Calculated properties

[PBEsol+D3(BJ)] Cs3NbSe2Te2 (space group Fmm2): energy of formation = -0.91 eV per atom